Simulation summary

With GGA-PBEsol, we obtain for CaMg2CdO4 [Cmmm] (+3% biaxial strain in the (001) plane, other dimensions held) (remark: doubtful: two programs disagree under PBEsol) a lowest q = 0 optical phonon frequency ν_opt (minus sign if imaginary) of -83.82 1/cm. With MACE-MPA-0 (machine-learned potential), we obtain for Cs3TeO4Cl [P-43m, cubic] a lowest q = 0 optical phonon frequency ν_opt (minus sign if imaginary) of 33.68 1/cm.